Computed values

With MACE-MPA-0 (machine-learned potential), we obtain for Pb4Cd2Se3STe2 (Cm) an E_form of -0.5 eV/atom.
With WC, we obtain for Ga6AuLa (P4/mmm) an E_form of -0.5 eV/atom.
Calculations on Sc2N (P6_3mc) with DFT (PBEsol) yield an E_form of -1.4 eV/atom.
With PET-MAD-S 1.6 (machine-learned potential), we obtain for CsCaLaI6 (P312) an E_form of -2.0 eV/atom.
Calculations on In3Rh2Zr3 (P-62m) with WC (remark: doubtful: it includes the strain energy of another functional's geometry) yield an E_form of -0.6 eV/atom.
Calculations on In3ZnAsTe4 (P1) with HSE06 hybrid DFT yield an E_form of -0.5 eV/atom.
With r2SCAN meta-GGA, we obtain for Sr2BN2Cl (R-3m) an E_form of -1.7 eV/atom.
Calculations on AuNiCa (Imma) with HSE06 hybrid DFT (remark: doubtful: it includes the strain energy of another functional's geometry) yield an E_form of -0.4 eV/atom.
With r2SCAN meta-GGA, we obtain for ScLaF6 (Fm-3m) an E_form of -4.3 eV/atom.
With DFT (PBEsol), we obtain for Ga2Hf6C (P4/mmm) an E_form of -0.4 eV/atom.
With r2SCAN+SOC, we obtain for InAuSc2 (P4/mmm) an E_form of -0.7 eV/atom.
Calculations on Zn3AgSc3Si2 (P-62m) with r2SCAN+SOC yield an E_form of -0.6 eV/atom.
With PBEsol+D3(BJ), we obtain for CaCsBrCl2 (P4/mbm) an E_form of -2.7 eV/atom.
Calculations on RhNaCs2Cl6 (Fm-3m) with DFT (PBEsol) yield an E_form of -1.5 eV/atom.
Calculations on Zr3As4 (I-43d) with r2SCAN meta-GGA yield an E_form of -1.1 eV/atom.
With rev-vdW-DF2, we obtain for Fe2As2O7 (C2/m) (remark: doubtful: it includes the strain energy of another functional's geometry) an E_form of -1.2 eV/atom.
With DFT (PBEsol), we obtain for Ga3AlGeSb2Te (Cm) an E_form of -0.1 eV/atom.
Calculations on Ca3SrBaO5 (Cm) with DFT (PBEsol) yield an E_form of -2.8 eV/atom.
With SevenNet-l3i5 (machine-learned potential), we obtain for AlCdSiN3 (P2_1) an E_form of -0.9 eV/atom.
Calculations on WAlInO6 (P-31c) with DFT-LDA (remark: doubtful: it includes the strain energy of another functional's geometry) yield an E_form of -2.6 eV/atom.
With DFT (PBEsol), we obtain for AlCaAsO (P6_3mc) an E_form of -1.9 eV/atom.
Calculations on CuRuZrMg (P4mm) with rSCAN yield an E_form of -0.2 eV/atom.
With r2SCAN meta-GGA, we obtain for HgZn2LaSi (I4mm) an E_form of -0.5 eV/atom.
With mBEEF, we obtain for Mg3HfTi2Ir3Al3 (Imm2) an E_form of -0.7 eV/atom.